Calculated properties

[transition-state theory with Eckart tunneling on PBE0-D3(BJ)//ωB97X-D3(BJ)] gas-phase elimination of Hacac (enol acetylacetone) from Ir(acac)(CO)2 + PH3, forming Ir(PH2)(CO)2, Hacac: acetylacetone (enol), acac: acetylacetonate (remark: the same calculation in ωB97M-V missed its lab check on rates; in ωB97M-V at 300 °C it's limited by the products' separation, so only an upper bound): base-10 logarithm of the limiting high-pressure rate constant k∞ in cm³ molecule⁻¹ s⁻¹ at 100 °C = -24.9, base-10 logarithm of the limiting high-pressure rate constant k∞ in cm³ molecule⁻¹ s⁻¹ at 200 °C = -21.1, base-10 logarithm of the limiting high-pressure rate constant k∞ in cm³ molecule⁻¹ s⁻¹ at 300 °C = -18.6, base-10 logarithm of the limiting high-pressure rate constant k∞ in cm³ molecule⁻¹ s⁻¹ at 400 °C = -16.9
[transition-state theory with Eckart tunneling on PBE0-D3(BJ)//ωB97X-D3(BJ)] gas-phase protonolysis Sc(N(CH3)2)3 + N2H4 → Sc(N(CH3)2)2(NH2NH) + HN(CH3)2 (remark: the same calculation in ωB97M-V missed its lab check on rates; in ωB97M-V at 300 °C it's limited by collisions, so only an upper bound; overstated, as the saddle lies below the reactants): base-10 logarithm of the limiting high-pressure rate constant k∞ in cm³ molecule⁻¹ s⁻¹ at 100 °C = -9.4, base-10 logarithm of the limiting high-pressure rate constant k∞ in cm³ molecule⁻¹ s⁻¹ at 200 °C = -9.3, base-10 logarithm of the limiting high-pressure rate constant k∞ in cm³ molecule⁻¹ s⁻¹ at 300 °C = -9.3, base-10 logarithm of the limiting high-pressure rate constant k∞ in cm³ molecule⁻¹ s⁻¹ at 400 °C = -9.3
[transition-state theory with Eckart tunneling on ωB97M-V//ωB97X-D3(BJ)] gas-phase abstraction Ti(CH3)2Cp2 + H → Ti(CH2)(CH3)Cp2 + H2 (remark: not checked against measurements): base-10 logarithm of the limiting high-pressure rate constant k∞ in cm³ molecule⁻¹ s⁻¹ at 100 °C = -13.7, base-10 logarithm of the limiting high-pressure rate constant k∞ in cm³ molecule⁻¹ s⁻¹ at 200 °C = -13.1, base-10 logarithm of the limiting high-pressure rate constant k∞ in cm³ molecule⁻¹ s⁻¹ at 300 °C = -12.6, base-10 logarithm of the limiting high-pressure rate constant k∞ in cm³ molecule⁻¹ s⁻¹ at 400 °C = -12.3
[transition-state theory with Eckart tunneling on ωB97M-V//ωB97X-D3(BJ)] gas-phase abstraction Sc(Me-amd)3 + CH3 → Sc(CH3NC(CH3)NCH2)(Me-amd)2 + CH4, Me-amd: N,N'-dimethylacetamidinate (remark: not checked against measurements): base-10 logarithm of the limiting high-pressure rate constant k∞ in cm³ molecule⁻¹ s⁻¹ at 100 °C = -16.8, base-10 logarithm of the limiting high-pressure rate constant k∞ in cm³ molecule⁻¹ s⁻¹ at 200 °C = -16.1, base-10 logarithm of the limiting high-pressure rate constant k∞ in cm³ molecule⁻¹ s⁻¹ at 300 °C = -15.6, base-10 logarithm of the limiting high-pressure rate constant k∞ in cm³ molecule⁻¹ s⁻¹ at 400 °C = -15.2
[transition-state theory with Eckart tunneling on PW6B95-D3(BJ)//ωB97X-D3(BJ)] the gas-phase protolysis RhF5I + HI → RhF4I2 + HF (remark: the same calculation in ωB97M-V missed its lab check on rates; in ωB97M-V at 300 °C it's limited by collisions, so only an upper bound; spin-contaminated; a ground state's spin is unsure; needs a change of spin, so may be far slower; a far lower saddle may exist; overstated, as the saddle lies below the reactants; a path in another spin may be far faster): lg(k/cm³ molecule⁻¹ s⁻¹) for reaction on the quartet spin surface at 100 °C and p → ∞ = -9.6, lg(k/cm³ molecule⁻¹ s⁻¹) for reaction on the quartet spin surface at 200 °C and p → ∞ = -9.6, lg(k/cm³ molecule⁻¹ s⁻¹) for reaction on the quartet spin surface at 300 °C and p → ∞ = -9.5, lg(k/cm³ molecule⁻¹ s⁻¹) for reaction on the quartet spin surface at 400 °C and p → ∞ = -9.5
[transition-state theory with Eckart tunneling on CCSD(T)//ωB97X-D3(BJ)] SiCl4 + CH3SH → SiCl3SCH3 + HCl (gas-phase protonolysis) (remark: the same calculation in ωB97M-V missed its lab check on rates): base-10 logarithm of the limiting high-pressure rate constant k∞ in cm³ molecule⁻¹ s⁻¹ at 100 °C = -33.7, base-10 logarithm of the limiting high-pressure rate constant k∞ in cm³ molecule⁻¹ s⁻¹ at 200 °C = -29.5, base-10 logarithm of the limiting high-pressure rate constant k∞ in cm³ molecule⁻¹ s⁻¹ at 300 °C = -26.8, base-10 logarithm of the limiting high-pressure rate constant k∞ in cm³ molecule⁻¹ s⁻¹ at 400 °C = -24.8
[transition-state theory with Eckart tunneling on r2SCAN-D4//ωB97X-D3(BJ)] the gas-phase oxidative addition Pt(CH3)2(CO)2 + CH3CH2I → Pt(C2H5)(CH3)2I(CO)2 (remark: the same calculation in ωB97M-V missed its lab check on rates; may be far slower at low pressure; backside and radical paths weren't searched): base-10 logarithm of the limiting high-pressure rate constant k∞ in cm³ molecule⁻¹ s⁻¹ at 100 °C = -41.0, base-10 logarithm of the limiting high-pressure rate constant k∞ in cm³ molecule⁻¹ s⁻¹ at 200 °C = -35.5, base-10 logarithm of the limiting high-pressure rate constant k∞ in cm³ molecule⁻¹ s⁻¹ at 300 °C = -31.9, base-10 logarithm of the limiting high-pressure rate constant k∞ in cm³ molecule⁻¹ s⁻¹ at 400 °C = -29.4
[transition-state theory with Eckart tunneling on PBE0-D3(BJ)//ωB97X-D3(BJ)] isolated-molecule (gas-phase) reaction Al(CH3CH(CH3)O)(CH3O)(CH3) + CH3OH → Al(CH3CH(CH3)O)(CH3O)2 + CH4 (remark: the same calculation in ωB97M-V missed its lab check on rates; overstated, as the saddle lies below the reactants): base-10 logarithm of the limiting high-pressure rate constant k∞ in cm³ molecule⁻¹ s⁻¹ at 100 °C = -12.6, base-10 logarithm of the limiting high-pressure rate constant k∞ in cm³ molecule⁻¹ s⁻¹ at 200 °C = -13.1, base-10 logarithm of the limiting high-pressure rate constant k∞ in cm³ molecule⁻¹ s⁻¹ at 300 °C = -13.4, base-10 logarithm of the limiting high-pressure rate constant k∞ in cm³ molecule⁻¹ s⁻¹ at 400 °C = -13.5
[transition-state theory with Eckart tunneling on CCSD(T)//ωB97X-D3(BJ)] SiH2Cl2 + CH3SH → SiH2ClSCH3 + HCl (gas-phase protonolysis) (remark: the same calculation in ωB97M-V missed its lab check on rates; part of the path wasn't followed, so the barrier may be higher): base-10 logarithm of the limiting high-pressure rate constant k∞ in cm³ molecule⁻¹ s⁻¹ at 100 °C = -29.4, base-10 logarithm of the limiting high-pressure rate constant k∞ in cm³ molecule⁻¹ s⁻¹ at 200 °C = -26.2, base-10 logarithm of the limiting high-pressure rate constant k∞ in cm³ molecule⁻¹ s⁻¹ at 300 °C = -24.0, base-10 logarithm of the limiting high-pressure rate constant k∞ in cm³ molecule⁻¹ s⁻¹ at 400 °C = -22.5
[transition-state theory with Eckart tunneling on PW6B95-D3(BJ)//ωB97X-D3(BJ)] gas-phase reaction Hf(CH3O)(MeCp)2(CH3) + cyclo[NHSiH2NHSiH2] → Hf(NHSiH2NHSiH2(cyclo[C(CH3)CHCHCHCH]))(CH3O)(MeCp)(CH3), second reactant: a molecular model of a silazane ring of two Si; surface modeled: silicon nitride (remark: not checked against measurements; another of the model's groups binds in the highest saddle, which may lie too low; a structure keeps a stray imaginary mode; part of the path wasn't followed, so the barrier may be higher): base-10 logarithm of the limiting high-pressure rate constant k∞ in cm³ molecule⁻¹ s⁻¹ at 100 °C = -27.9, base-10 logarithm of the limiting high-pressure rate constant k∞ in cm³ molecule⁻¹ s⁻¹ at 200 °C = -25.4, base-10 logarithm of the limiting high-pressure rate constant k∞ in cm³ molecule⁻¹ s⁻¹ at 300 °C = -23.8, base-10 logarithm of the limiting high-pressure rate constant k∞ in cm³ molecule⁻¹ s⁻¹ at 400 °C = -22.7
[transition-state theory with Eckart tunneling on ωB97M-V//ωB97X-D3(BJ)] gas-phase formation of ReF5I and SiH2FI from ReF6 and SiH2I2 via ligand exchange (remark: not checked against measurements; strong spin-orbit coupling is left out): base-10 logarithm of the limiting high-pressure rate constant k∞ in cm³ molecule⁻¹ s⁻¹ at 100 °C = -29.8, base-10 logarithm of the limiting high-pressure rate constant k∞ in cm³ molecule⁻¹ s⁻¹ at 200 °C = -26.7, base-10 logarithm of the limiting high-pressure rate constant k∞ in cm³ molecule⁻¹ s⁻¹ at 300 °C = -24.7, base-10 logarithm of the limiting high-pressure rate constant k∞ in cm³ molecule⁻¹ s⁻¹ at 400 °C = -23.3
[transition-state theory with Eckart tunneling on r2SCAN-D4//ωB97X-D3(BJ)] the gas-phase protolysis WCl4I + HI → WCl3I2 + HCl (remark: the same calculation in ωB97M-V missed its lab check on rates; strong spin-orbit coupling is left out): base-10 logarithm of the limiting high-pressure rate constant k∞ in cm³ molecule⁻¹ s⁻¹ at 100 °C = -15.1, base-10 logarithm of the limiting high-pressure rate constant k∞ in cm³ molecule⁻¹ s⁻¹ at 200 °C = -14.8, base-10 logarithm of the limiting high-pressure rate constant k∞ in cm³ molecule⁻¹ s⁻¹ at 300 °C = -14.6, base-10 logarithm of the limiting high-pressure rate constant k∞ in cm³ molecule⁻¹ s⁻¹ at 400 °C = -14.4
[transition-state theory with Eckart tunneling on PW6B95-D3(BJ)//ωB97X-D3(BJ)] silyl-transfer reaction SiH3N(CH3)2 + Si2Cl6 → SiH3SiCl3 + SiCl3N(CH3)2 in the gas phase (remark: not checked against measurements): base-10 logarithm of the limiting high-pressure rate constant k∞ in cm³ molecule⁻¹ s⁻¹ at 100 °C = -31.9, base-10 logarithm of the limiting high-pressure rate constant k∞ in cm³ molecule⁻¹ s⁻¹ at 200 °C = -28.7, base-10 logarithm of the limiting high-pressure rate constant k∞ in cm³ molecule⁻¹ s⁻¹ at 300 °C = -26.5, base-10 logarithm of the limiting high-pressure rate constant k∞ in cm³ molecule⁻¹ s⁻¹ at 400 °C = -25.0
[transition-state theory with Eckart tunneling on r2SCAN-D4//ωB97X-D3(BJ)] SiBr3Cl + HCl → SiBr2Cl2 + HBr (gas-phase protonolysis) (remark: the same calculation in ωB97M-V missed its lab check on rates): base-10 logarithm of the limiting high-pressure rate constant k∞ in cm³ molecule⁻¹ s⁻¹ at 100 °C = -34.1, base-10 logarithm of the limiting high-pressure rate constant k∞ in cm³ molecule⁻¹ s⁻¹ at 200 °C = -29.7, base-10 logarithm of the limiting high-pressure rate constant k∞ in cm³ molecule⁻¹ s⁻¹ at 300 °C = -26.7, base-10 logarithm of the limiting high-pressure rate constant k∞ in cm³ molecule⁻¹ s⁻¹ at 400 °C = -24.7
[transition-state theory with Eckart tunneling on ωB97M-V//ωB97X-D3(BJ)] the gas-phase ligand exchange Pt(acac)2 + AlI3 → Pt(acac)I + Al(acac)I2, acac: acetylacetonate (remark: not checked against measurements; a far lower saddle may exist; overstated, as the saddle lies below the reactants; the pair may be trapped as a complex; another path may be far faster): base-10 logarithm of the limiting high-pressure rate constant k∞ in cm³ molecule⁻¹ s⁻¹ at 100 °C = -15.2, base-10 logarithm of the limiting high-pressure rate constant k∞ in cm³ molecule⁻¹ s⁻¹ at 200 °C = -15.4, base-10 logarithm of the limiting high-pressure rate constant k∞ in cm³ molecule⁻¹ s⁻¹ at 300 °C = -15.5, base-10 logarithm of the limiting high-pressure rate constant k∞ in cm³ molecule⁻¹ s⁻¹ at 400 °C = -15.6
[transition-state theory with Eckart tunneling on ωB97M-V//ωB97X-D3(BJ)] gas-phase WO2Cl2 + (CH3)3CNH2 ⟶ WO2((CH3)3CNH)Cl + HCl (remark: this method missed its lab check on rates): base-10 logarithm of the limiting high-pressure rate constant k∞ in cm³ molecule⁻¹ s⁻¹ at 100 °C = -20.4, base-10 logarithm of the limiting high-pressure rate constant k∞ in cm³ molecule⁻¹ s⁻¹ at 200 °C = -19.4, base-10 logarithm of the limiting high-pressure rate constant k∞ in cm³ molecule⁻¹ s⁻¹ at 300 °C = -18.7, base-10 logarithm of the limiting high-pressure rate constant k∞ in cm³ molecule⁻¹ s⁻¹ at 400 °C = -18.2
[transition-state theory with Eckart tunneling on r2SCAN-D4//ωB97X-D3(BJ)] the gas-phase protolysis Ir(cod)Cp + HCOOH → Ir(HCOO)(cod) + CpH, cod: 1,5-cyclooctadiene (remark: the same calculation in ωB97M-V missed its lab check on rates; part of the path wasn't followed, so the barrier may be higher): base-10 logarithm of the limiting high-pressure rate constant k∞ in cm³ molecule⁻¹ s⁻¹ at 100 °C = -24.4, base-10 logarithm of the limiting high-pressure rate constant k∞ in cm³ molecule⁻¹ s⁻¹ at 200 °C = -22.4, base-10 logarithm of the limiting high-pressure rate constant k∞ in cm³ molecule⁻¹ s⁻¹ at 300 °C = -21.1, base-10 logarithm of the limiting high-pressure rate constant k∞ in cm³ molecule⁻¹ s⁻¹ at 400 °C = -20.2
[transition-state theory with Eckart tunneling on r2SCAN-D4//ωB97X-D3(BJ)] Ta(CH3)Cl4 + HCl → TaCl5 + CH4 (gas-phase protonolysis) (remark: the same calculation in ωB97M-V missed its lab check on rates): base-10 logarithm of the limiting high-pressure rate constant k∞ in cm³ molecule⁻¹ s⁻¹ at 100 °C = -16.4, base-10 logarithm of the limiting high-pressure rate constant k∞ in cm³ molecule⁻¹ s⁻¹ at 200 °C = -15.8, base-10 logarithm of the limiting high-pressure rate constant k∞ in cm³ molecule⁻¹ s⁻¹ at 300 °C = -15.4, base-10 logarithm of the limiting high-pressure rate constant k∞ in cm³ molecule⁻¹ s⁻¹ at 400 °C = -15.0
[transition-state theory with Eckart tunneling on ωB97M-V//ωB97X-D3(BJ)] gas-phase oxidative addition Ir(hfac)(CO)2 + CH3CH2I -> Ir(C2H5)(hfac)I(CO)2 (hfac = hexafluoroacetylacetonate), hfac: hexafluoroacetylacetonate (remark: this method missed its lab check on rates; may be far slower at low pressure; backside and radical paths weren't searched): base-10 logarithm of the limiting high-pressure rate constant k∞ in cm³ molecule⁻¹ s⁻¹ at 100 °C = -35.7, base-10 logarithm of the limiting high-pressure rate constant k∞ in cm³ molecule⁻¹ s⁻¹ at 200 °C = -31.4, base-10 logarithm of the limiting high-pressure rate constant k∞ in cm³ molecule⁻¹ s⁻¹ at 300 °C = -28.5, base-10 logarithm of the limiting high-pressure rate constant k∞ in cm³ molecule⁻¹ s⁻¹ at 400 °C = -26.5
[transition-state theory with Eckart tunneling on r2SCAN-D4//ωB97X-D3(BJ)] SiF4 + (CH3)2NNH2 → SiF3NHN(CH3)2 + HF (gas-phase protonolysis) (remark: the same calculation in ωB97M-V missed its lab check on rates): base-10 logarithm of the limiting high-pressure rate constant k∞ in cm³ molecule⁻¹ s⁻¹ at 100 °C = -27.6, base-10 logarithm of the limiting high-pressure rate constant k∞ in cm³ molecule⁻¹ s⁻¹ at 200 °C = -24.8, base-10 logarithm of the limiting high-pressure rate constant k∞ in cm³ molecule⁻¹ s⁻¹ at 300 °C = -23.0, base-10 logarithm of the limiting high-pressure rate constant k∞ in cm³ molecule⁻¹ s⁻¹ at 400 °C = -21.7
[transition-state theory with Eckart tunneling on r2SCAN-D4//ωB97X-D3(BJ)] gas-phase ligand-exchange reaction Ta(N(CH3)2)5 + Si2H6 → TaH(N(CH3)2)4 + CH3N(CH3)SiH2SiH3 (remark: not checked against measurements): base-10 logarithm of the limiting high-pressure rate constant k∞ in cm³ molecule⁻¹ s⁻¹ at 100 °C = -22.0, base-10 logarithm of the limiting high-pressure rate constant k∞ in cm³ molecule⁻¹ s⁻¹ at 200 °C = -20.7, base-10 logarithm of the limiting high-pressure rate constant k∞ in cm³ molecule⁻¹ s⁻¹ at 300 °C = -19.8, base-10 logarithm of the limiting high-pressure rate constant k∞ in cm³ molecule⁻¹ s⁻¹ at 400 °C = -19.2
[transition-state theory with Eckart tunneling on PW6B95-D3(BJ)//ωB97X-D3(BJ) (ωB97X-V for some structures)] gas-phase reaction MoO2(acac)2 + SiH3NHSiH3 → MoO2(N(SiH3)2)(acac) + Hacac, second reactant: a molecular model of an imide bridge; surface modeled: silicon nitride; Hacac: acetylacetone (enol), acac: acetylacetonate (remark: not checked against measurements): base-10 logarithm of the limiting high-pressure rate constant k∞ in cm³ molecule⁻¹ s⁻¹ at 100 °C = -19.6, base-10 logarithm of the limiting high-pressure rate constant k∞ in cm³ molecule⁻¹ s⁻¹ at 200 °C = -18.8, base-10 logarithm of the limiting high-pressure rate constant k∞ in cm³ molecule⁻¹ s⁻¹ at 300 °C = -18.2, base-10 logarithm of the limiting high-pressure rate constant k∞ in cm³ molecule⁻¹ s⁻¹ at 400 °C = -17.8
[transition-state theory with Eckart tunneling on r2SCAN-D4//ωB97X-D3(BJ)] PtCl2(CO)2 + H2O2 → Pt(OOH)Cl(CO)2 + HCl (gas-phase protonolysis) (remark: the same calculation in ωB97M-V missed its lab check on rates): base-10 logarithm of the limiting high-pressure rate constant k∞ in cm³ molecule⁻¹ s⁻¹ at 100 °C = -22.9, base-10 logarithm of the limiting high-pressure rate constant k∞ in cm³ molecule⁻¹ s⁻¹ at 200 °C = -21.2, base-10 logarithm of the limiting high-pressure rate constant k∞ in cm³ molecule⁻¹ s⁻¹ at 300 °C = -20.0, base-10 logarithm of the limiting high-pressure rate constant k∞ in cm³ molecule⁻¹ s⁻¹ at 400 °C = -19.2
[transition-state theory with Eckart tunneling on CCSD(T)//ωB97X-D3(BJ)] Al(CH3)2Cl + PH3 → Al(CH3)2(PH2) + HCl (gas-phase protonolysis) (remark: the same calculation in ωB97M-V missed its lab check on rates): base-10 logarithm of the limiting high-pressure rate constant k∞ in cm³ molecule⁻¹ s⁻¹ at 100 °C = -29.8, base-10 logarithm of the limiting high-pressure rate constant k∞ in cm³ molecule⁻¹ s⁻¹ at 200 °C = -26.3, base-10 logarithm of the limiting high-pressure rate constant k∞ in cm³ molecule⁻¹ s⁻¹ at 300 °C = -24.0, base-10 logarithm of the limiting high-pressure rate constant k∞ in cm³ molecule⁻¹ s⁻¹ at 400 °C = -22.3